{"compound": "amorphous In52Sn48 oxide", "method": "r2SCAN with HSE06's shift", "remark": "a learned potential made the glass", "refractive index at 633 nm": 2.116}
{"compound": "a-As0.31Te0.17Se0.52", "method": "r2SCAN+rVV10", "remark": "a learned potential made the glass", "harmonic heat capacity (500 K) [J/(g K)]": 0.285, "harmonic heat capacity (600 K) [J/(g K)]": 0.287}
{"compound": "a-Si0.89Ca0.11O1.89", "method": "r2SCAN with HSE06's shift", "remark": "a learned potential made the glass", "computed Tauc gap [eV]": 7.150, "refractive index at 633 nm": 1.513}
{"compound": "a-Ga0.91Mg0.09O1.45", "method": "r2SCAN+rVV10", "remark": "a learned potential made the glass", "density [g/cm³]": 5.04}